First-principles data

Sr<sub>2</sub>Ca<sub>6</sub>Si<sub>3</sub>Ge (Pm, #6); PBEsol; energy of mixing from SrCa3Ge2 and SrCa3Si2 in the Pmc21 structure: -0.184 meV/atom
Sr<sub>2</sub>Ca<sub>6</sub>SiGe<sub>3</sub> (Pm, #6); N12; energy of mixing from SrCa3Ge2 and SrCa3Si2 in the Pmc21 structure: 1.718 meV/atom